monoclinic Hf2S3TaTe3 in Cm; rev-vdW-DF2; mass per unit volume: 7.620 g/cc; mean distance to the closest neighbouring atom: 2.620 angstrom; cell length a: 19.05 angstrom; b-axis lattice constant: 3.660 angstrom; unit-cell edge length c: 6.356 angstrom; cell angle beta (conventional cell): 90.00 deg
B1 cerium monotelluride, biaxial ε∥ = -0.75%, (001) plane; PBEsol; mass per unit volume: 7.456 g/cc; mean distance to the closest neighbouring atom: 3.093 angstrom; smallest first-neighbour distance of cerium: 3.093 angstrom; longest Ce bond length in the first coordination shell: 3.117 angstrom; perpendicular strain ε⊥ along the (001) normal: 0.021 %
orthorhombic B2InP3 in Cmcm; rev-vdW-DF2; mass per unit volume: 3.387 g/cc; mean distance to the closest neighbouring atom: 1.949 angstrom; cell length a: 3.415 angstrom; b-axis lattice constant: 19.08 angstrom; unit-cell edge length c: 6.902 angstrom; average In-site bond length (3 nearest neighbors): 2.398 angstrom
hexagonal GdMnPb in P6_3/mmc; PBE (remark: not the ground state); mass per unit volume: 9.695 g/cc; mean distance to the closest neighbouring atom: 2.987 angstrom; cell length a: 4.891 angstrom; unit-cell edge length c: 6.935 angstrom; average Mn-site bond length (3 nearest neighbors): 2.824 angstrom
monoclinic AlGaIn2Se6 in Cm; PBEsol; mass per unit volume: 5.529 g/cc; mean distance to the closest neighbouring atom: 2.527 angstrom; cell length a: 16.32 angstrom; b-axis lattice constant: 3.928 angstrom; unit-cell edge length c: 7.683 angstrom; cell angle beta (conventional cell): 102.7 deg
cubic indium bismuthide in Fm-3m; PBEsol; mass per unit volume: 9.014 g/cc; mean distance to the closest neighbouring atom: 3.101 angstrom; cell length a: 6.202 angstrom; average Bi-site bond length (6 nearest neighbors): 3.101 angstrom
zinc-blende ZnS in F-43m, biaxial ε∥ = -2%, (001) plane; LDA; mass per unit volume: 4.408 g/cc; mean distance to the closest neighbouring atom: 2.285 angstrom; smallest first-neighbour distance of sulfur: 2.285 angstrom; longest S bond length in the first coordination shell: 2.285 angstrom; perpendicular strain ε⊥ along the (001) normal: 2.409 %; vs experimental value: unstrained ZnS (sphalerite, F-43m): density = 4 g/cm³ (natural, 1.18 wt% Fe)
trigonal Cu2GaO4Y in P-3m1; PBEsol; mass per unit volume: 5.528 g/cc; mean distance to the closest neighbouring atom: 1.901 angstrom; cell length a: 3.263 angstrom; unit-cell edge length c: 11.39 angstrom; average Y-site bond length (6 nearest neighbors): 2.204 angstrom